Calculations on In4Ca2O7N [P1, triclinic] (intermediate pair) with PBE0 yield a net spin moment of the cell of 2 μB and a largest spin moment on one atom of 0.701 μB.

With LDA, we obtain for Si substituting for Ga in CuGa4AlTe8 [P-42m] (1 in 8) (remark: doubtful) a net spin moment of the cell of 0.000 μB and a largest spin moment on one atom of 0.000 μB.

With r²SCAN, we obtain for calcium replacing potassium (9-fold site) in InKBr3 [P-3, trigonal] (sublattice concentration 1/8) a net spin moment of the cell of 1 μB and a largest spin moment on one atom of 0.217 μB.

Calculations on strontium replacing rubidium in Ca2KRbSb2 [P4mm, tetragonal] (sublattice concentration 1/4) with EV93 yield a net spin moment of the cell of 0.999 μB and a largest spin moment on one atom of 0.038 μB.

Calculations on cobalt replacing copper in stannite copper zinc germanium sulfide [I-42m, tetragonal] (sublattice concentration 1/10) with GGA-PBEsol yield a net spin moment of the cell of 2.074 μB and a largest spin moment on one atom of 1.547 μB.

With optPBE-vdW, we obtain for neutral interstitial chlorine in PdRb2F2Cl2 [Pmm2, orthorhombic] (28 atoms/cell) a net spin moment of the cell of 1 μB and a largest spin moment on one atom of 0.237 μB.

Calculations on aluminum replacing cadmium in Cs2CdI4 (cesium tetraiodocadmate) [P2_1/m, monoclinic] (sublattice concentration 1/4) with r²SCAN yield a net spin moment of the cell of 1 μB and a largest spin moment on one atom of 0.340 μB.

With LDA, we obtain for silicon replacing aluminum (next to 1 C and 3 N) in Al6C3N2 [R-3m, rhombohedral] (sublattice concentration 1/24) (remark: doubtful) a net spin moment of the cell of 0.124 μB and a largest spin moment on one atom of 0.018 μB.

Calculations on a neutral Tl vacancy in RbTlC2O6 [R-3] (40-atom cell) with GGA-PBEsol yield a net spin moment of the cell of 3 μB and a largest spin moment on one atom of 0.147 μB.

With GGA-PBEsol, we obtain for manganese replacing vanadium in VOF2 (vanadium oxydifluoride) [Pnn2, orthorhombic] (sublattice concentration 1/8) a net spin moment of the cell of 10 μB and a largest spin moment on one atom of 3.441 μB.

With GGA-PBEsol, we obtain for a neutral potassium-site vacancy (site 2 of 3) in Au2K3CsSb2 [Pm, monoclinic] (32 atoms/cell) a net spin moment of the cell of 1 μB and a largest spin moment on one atom of 0.072 μB.

With optB88-vdW, we obtain for carbon replacing nitrogen in a sheet of ZrNCl (zirconium nitride chloride) (sublattice concentration 1/8) (remark: doubtful) a net spin moment of the cell of 0.101 μB and a largest spin moment on one atom of 0.033 μB.

Calculations on molybdenum replacing lead in clausthalite (lead selenide) (sublattice concentration 1/16) with rev-vdW-DF2 (remark: doubtful: the moment doesn't fit the electron count, so bands are partly filled on this k-mesh) yield a net spin moment of the cell of 3.002 μB and a largest spin moment on one atom of 2.357 μB.

Calculations on Sb substituting for Te (next to 4 Cd) in Mg3Cd3Se4Te2 [P3m1] (1 in 8) with r²SCAN+D3(BJ) (remark: doubtful: the moment doesn't fit the electron count, so bands are partly filled on this k-mesh) yield a net spin moment of the cell of 0.561 μB and a largest spin moment on one atom of 0.170 μB.

With GGA-PBEsol, we obtain for sulfur replacing chlorine (site 1 of 2) in ReRb2FCl5 [I4mm, tetragonal] (sublattice concentration 1/20) a net spin moment of the cell of 9 μB and a largest spin moment on one atom of 1.502 μB.

With MS0, we obtain for tungsten replacing titanium in β-aluminum titanate (sublattice concentration 1/6) a net spin moment of the cell of 1.999 μB and a largest spin moment on one atom of 1.393 μB.

Calculations on Ti substituting for Cu in chalcostibite CuSbS2 [Pnma] (12.5% Ti) with GGA-PBEsol (remark: doubtful) yield a net spin moment of the cell of 0.408 μB and a largest spin moment on one atom of 0.218 μB.

With r²SCAN, we obtain for chlorine replacing oxygen in IrCaSr3O6 [R-3c, rhombohedral] (sublattice concentration 1/24) a net spin moment of the cell of 3 μB and a largest spin moment on one atom of 0.525 μB.

With r²SCAN, we obtain for tin replacing antimony (site 3 of 3) in AlGa2AsSb2 [P2, monoclinic] (sublattice concentration 1/8) (remark: doubtful) a net spin moment of the cell of 0.239 μB and a largest spin moment on one atom of 0.043 μB.

With HSE, we obtain for aluminum replacing silicon in SrSi2-type barium disilicide (sublattice concentration 1/32) a net spin moment of the cell of 1 μB and a largest spin moment on one atom of 0.101 μB.

Calculations on tellurium replacing mercury in wurtzite-stannite HgCu2SiSe4 (sublattice concentration 1/4) with N12 (remark: doubtful) yield a net spin moment of the cell of 0.395 μB and a largest spin moment on one atom of 0.075 μB.

Calculations on a neutral nitrogen-site vacancy (site 5 of 7) in Al3Ga3ScN7 [Cm, monoclinic] (42 atoms/cell) with GGA-PBEsol yield a net spin moment of the cell of 1 μB and a largest spin moment on one atom of 0.101 μB.

Calculations on a neutral cadmium-site vacancy (site 2 of 3) in ZnCd4Mg3O8 [Pmm2, orthorhombic] (32 atoms/cell) with AM05 (remark: doubtful: the moment doesn't fit the electron count, so bands are partly filled on this k-mesh) yield a net spin moment of the cell of 1.75 μB and a largest spin moment on one atom of 0.244 μB.

Calculations on a neutral Nb vacancy in Sr2FeNbO6 [P21/c] (40-atom cell) with r²SCAN+rVV10 (remark: not the ground state) yield a net spin moment of the cell of 15 μB and a largest spin moment on one atom of 3.708 μB.